Simulation summary

| formula | symmetry | system | method | remark | result |
|---|---|---|---|---|---|
| Ir3Co7 | P3m1 | - | DFT-LDA | doubtful: the run may have ended in a false, metastable or unconverged electronic or spin state | electronic DOS in a window of about ±0.4 eV centered on the Fermi energy 1.226 states/eV per atom; spin polarization ratio near the Fermi energy -19.09 %; maximum site-projected spin moment 1.697 Bohr magnetons |
| SnSiO4 | P-421m | (100) surface, 4.5 Å film | PBE0@PBE | - | computed electronic band gap 5.30 eV |